Computed values

Task: estimate the r2SCAN on r2SCAN+rVV10 geometries result for the reaction S-S + NH3 → S-NH2 + H-S of one molecule with one S-S bond in amorphous GeS2 (at one 2.05 Å bond picked for a low transition state and for a low product, with the attacked S bonded to 1 S and 1 Ge, and the leaving S to 1 S and 1 Ge at an angle of 104° to the bond) (remark: barely checked against measurements; a learned potential made the glass; other bonds change too; probably about 0.2 eV too low, to judge by coupled cluster on molecules).
Answer: E_TS (vs. free gas + empty glass) 0.67 eV

Q: What does hybrid DFT (HSE06) give for the point defect V_Ga in gallium phosphide (total magnetic moment 3 μB for q = 0 and 2 μB for q = -1) (remark: the spin is unsure; such values missed their lab check)?
A: The relaxation energy in charge state 0, from the equilibrium geometry of charge state -1 is 0.23 eV, the Huang–Rhys factor in charge state 0, starting from the geometry of charge state -1 is 15, the 1D effective phonon energy ħΩ, charge 0, 0/-1 CCD is 14 meV, the relaxation energy in charge state -1, from the equilibrium geometry of charge state 0 is 0.29 eV, the Huang–Rhys factor in charge state -1, starting from the geometry of charge state 0 is 17 and the 1D effective phonon energy ħΩ, charge -1, 0/-1 CCD is 16 meV.

Q: What does PBEsol ΔSCF on r2SCAN+rVV10 geometries give for an O atom (bonded to C) of intact adsorbed Co(CO)3(NO) on hydroxylated (-111) surface of monoclinic HfO2 with 2.3 terminal and 2.3 bridging OH groups per nm² (surface concentration Γ = 0.76 nm⁻²) (remark: its lab check passed, but had no case like this; a bond of the surface opens)?
A: The O 1s core ionization energy (relative to the vacuum level of the surface with no adsorbate, calibrated using one experimental peak) is 538.27 eV and the O 1s CLS relative to the substrate component is 2.92 eV.

Q: What does DD-r2SCAN give for a vacancy of Si next to interstitial H in β-Si3N4 in P63/m (net spin 1 μB at charge -2 and 0 μB at charge -3) (remark: one charge is never the lowest (negative U); such values missed their lab check)?
A: The relaxation energy in charge state -2, from the equilibrium geometry of charge state -3 is 0.84 eV, the Huang–Rhys factor in charge state -2, starting from the geometry of charge state -3 is 12, the 1D effective phonon energy ħΩ, charge -2, -2/-3 CCD is 59 meV, the relaxation energy in charge state -3, from the equilibrium geometry of charge state -2 is 0.98 eV, the Huang–Rhys factor in charge state -3, starting from the geometry of charge state -2 is 14 and the 1D effective phonon energy ħΩ, charge -3, -2/-3 CCD is 63 meV.

Task: estimate the hybrid DFT (HSE06) result for the C_i–Si_C pair in 4H-silicon carbide in No. 186 (4H polytype, charge +1, spin 1/2, on the quasi-cubic site of C, about Cs symmetry, nucleus: C with 1 C at 1.43 Å and 3 Si at 1.81 to 1.85 Å, 1.43 Å from the atom with the most spin) (remark: this charge is never the stable one).
Answer: isotropic ¹³C hyperfine coupling constant -14.3 MHz, ¹³C anisotropic hyperfine parameter b (A∥ = a + 2b) 7.08 MHz, spin-up minus spin-down electron count in the atom's Voronoi cell 0.061 electrons, s-orbital spin population in the atom's PAW sphere -0.001 electrons and p contribution to the site's PAW-sphere spin magnetisation 0.025 electrons

Task: estimate the DFT (r2SCAN) result for a free-standing (111) slab, 1.09 nm thick, of triniobium aluminide in No. 223 (15 atomic layers, Al-terminated on both sides, T = 300 K, transport along [10-1], projected onto atomic spheres).
Answer: fraction of the ballistic conductance carried by layer 7 from the top (Al) 0.3 %, fraction of the ballistic conductance carried by layer 8 from the top (Nb) 14.8 %, fraction of the ballistic conductance carried by layer 9 from the top (Al) 0.3 %, fraction of the ballistic conductance carried by layer 10 from the top (Nb) 13.6 %, fraction of the ballistic conductance carried by layer 11 from the top (Al) 0.2 % and fraction of the ballistic conductance carried by layer 12 from the top (Nb) 12.6 %

Q: What does rev-vdW-DF2 give for the reaction SiF3CH3* → CH3* + SiF3* on Si-terminated ZrSi2(021) (axes c < a < b)?
A: The d_TS(C-Si), breaking bond is 2.20 angstrom, the absolute value of the transition-state imaginary frequency, frozen slab is 188 1/cm, the q_ads(TS), net Bader charge is -0.60 e and the ZPVE correction to the forward barrier height is -0.04 eV.

Task: estimate the LAK ΔSCF on r2SCAN geometries result for an O atom (neighbours In at 2.06 Å (which has 5 O), In at 2.09 Å (4 O), In at 2.14 Å (6 O); 3.53 Å from the defect) at an O vacancy (charge +2; the missing O was bonded to 3 In; nearest metals In at 2.5 Å, In at 2.6 Å, In at 2.9 Å, Ga at 3.1 Å and In at 3.2 Å) in amorphous In-Ga oxide (In:Ga = 3:1) (remark: not checked against measurements; a learned potential made the glass; includes a lasting rearrangement of the glass; without the cell's charged background, about 0.2 eV higher per unit of positive charge).
Answer: core-electron binding energy shift ΔCEBE of O 1s from the O mean in the defect-free film 0.32 eV

Task: estimate the RPBE//r2SCAN+rVV10 result for the reaction Sn-O-H* + ZnEt2 → Sn-O-ZnEt* + C2H6 (next cycle's ligand exchange; following O-H* + SnCl4 → O-SnCl3* + HCl and then O-SnCl3* + H2O → O-SnCl2(OH)* + HCl and then O-SnCl2(OH)* + H2O → O-SnCl(OH)2* + HCl and then O-SnCl(OH)2* + H2O → O-Sn(OH)3* + HCl; the grafted Sn is bonded to one O and one OH of the surface) on α-cristobalite SiO2(101) surface with 4.9 single silanol groups/nm² (cell area 1.63 nm²) (remark: not checked against measurements; the starting surface has a lower form).
Answer: E(pre-reaction complex) − E(surface) − E(gas-phase reactant) 0.49 eV, final-state energy with the by-product desorbed, referenced to the isolated reactants -1.10 eV, reaction energy at the best site found, after byproduct desorption and relative to the separated reactants -0.96 eV, energy change on going from infinitely separated reactants to surface-bound products, before any desorb -0.78 eV and energy required to desorb the gaseous product -0.32 eV

Q: What does DD-RSH-CAM give for the point defect Ta_Mg in ZnMgO2 in No. 26 (ordered alloy)?
A: The spectral width of the emission at T = 300 K (h⁺ capture, initial q = +2) is 0.83 eV.

Task: estimate the hybrid DFT (HSE06) result for the Ta_Hf–Sc_Hf pair in HZO in No. 7 (polar orthorhombic phase, Hf and Zr in alternate (001) planes, charge -1, spin 1/2, about C1 symmetry, nucleus: Hf with 7 O at 2.04 to 2.27 Å, 3.79 Å from the atom with the most spin).
Answer: spin-up minus spin-down electron count in the atom's Voronoi cell 0.005 electrons and d-orbital spin population in the atom's PAW sphere 0.004 electrons

Q: What does hybrid DFT (HSE06) give for the H_i–Ca_Al pair in alpha-alumina (charge +2, spin 1, about C1 symmetry, nucleus: O with 3 Al at 1.87 to 1.97 Å, 1 O at 2.14 Å and 1 Ca at 2.16 Å, 5.79 Å from the atom with the most spin)?
A: The smallest-magnitude principal value of the ¹⁷O hyperfine tensor is 4.54 MHz, the ¹⁷O principal hyperfine coupling constant (middle by magnitude) is 4.74 MHz, the largest-magnitude principal value of the ¹⁷O hyperfine tensor is -108 MHz and the core correction A_1c to the ¹⁷O Fermi-contact hyperfine coupling is 31.5 MHz.